Crystal  System  Theory  Remark  Result
HF on the fluorinated anatase TiO2(101) surface, terminal F 5.2 nm⁻², bridging F 5.2 nm⁻²  molecularly adsorbed at 0.86 per nm²  r2SCAN+rVV10  -  closest H···F hydrogen-bonding contact from adsorbate F-H to the acceptor F 1.88 Å; largest change in F-H bond length on adsorption 0.008 Å
NH2 adsorbate on the (101) surface of α-cristobalite SiO2 with a single silanol coverage of 4.9 per nm²  molecularly adsorbed at 0.61 per nm²  r2SCAN+rVV10  -  shortest H-bond distance r(H···N), surface O-H donor 1.70 Å; largest change in N-H bond length on adsorption -0.004 Å
HexSH adsorbed on amorphous Si3N4 with 4.3 NH2 and 4.3 NH per nm²  coverage 0.86 per nm², intact  r2SCAN+rVV10  one small patch, and a learned potential made the glass; the surface is metastable, as it has a lower form  minimum H-bond length, adsorbate S-H···N (H···acceptor distance) 2.12 Å; largest change in S-H bond length on adsorption 0.019 Å